Computed values

[a mean-field microkinetic model on RPBE//rev-vdW-DF2 (worse than guessing on published processes)] thermal atomic layer deposition of rhodium on the Rh(111) surface with Rh(Me-amd)(CO)2 followed by NH3 and then H2, doses: 10 Pa for 2 s then 100 Pa for 10 s then 100 Pa for 10 s, with 5 s purges, Me-amd: N,N'-dimethylacetamidinate (remark: this model missed its lab check; the model has no sink for the precursor's carbon, so any that stays limits growth; self-limited growth; not yet steady; growth that counts as self-limited may still rise with the dose): net Rh atom uptake per ALD cycle at 200 °C = 0.25 atoms/nm², net Rh atom uptake per ALD cycle at 300 °C = 2.2 atoms/nm²